Compound & Symmetry & Case & Functional & Remark & Result \\
\hline
wurtzite AlN & - & Hf_{Al}–Hf_{Al} pair, charge -1, spin 1/2, about Cs symmetry, nucleus: Al with 4 N at 1.85 to 1.91 Å, 3.34 Å from the atom with the most spin, mean of 2 alike & DD-PBE0 on HSE06 geometries & the sign means little, as η is near 1 & quadrupole coupling eQVzz/h of ²⁷Al -3.17 MHz \\
θ-Al2O3 & C2/m & V_{O}–V_{O} pair, charge +1, spin 1/2, on the O site with 3 Al at a mean 1.83 Å and the O site with 3 Al at a mean 1.79 Å, about C1 symmetry, nucleus: Al with 2 O at 1.78 to 1.81 Å, with the most spin & HSE06 & this charge is never the stable one; the sign means little, as η is near 1 & quadrupole coupling eQVzz/h of ²⁷Al 16.3 MHz; field-gradient asymmetry η 0.97 \\
rutile (TiO2) & - & Al_{Ti}–F_{O} pair, charge -1, spin 1/2, about C1 symmetry, nucleus: Al with 5 O at 1.87 to 1.95 Å and 1 F at 1.91 Å, part of the defect, 3.48 Å from the atom with the most spin & r²SCAN on HSE06 geometries & - & quadrupole coupling eQVzz/h of ²⁷Al -4.50 MHz; net spin on the atom (in its Voronoi cell) 0.000 electrons \\
cubic Y2O3 & - & Al_{Y}–Al_{Y} pair, charge +1, spin 1/2, on the Y site with 6 O at a mean 2.28 Å and the Y site with 6 O at a mean 2.28 Å, about C1 symmetry, nucleus: Al with 5 O at 1.85 to 1.97 Å, part of the defect, 1.97 Å from the atom with the most spin & PBEsol on HSE06 geometries & a lower, rearranged state exists & quadrupole coupling eQVzz/h of ²⁷Al 2.88 MHz; net spin on the atom (in its Voronoi cell) -0.008 electrons \\
monoclinic ZrO2 & - & Al_{Zr}–Ta_{Zr} pair, charge +1, spin 1/2, about C1 symmetry, nucleus: Al with 6 O at 1.85 to 2.07 Å, part of the defect, 2.07 Å from the atom with the most spin & PBEsol on HSE06 geometries & a lower, rearranged state exists; the sign means little, as η is near 1 & quadrupole coupling eQVzz/h of ²⁷Al -5.18 MHz \\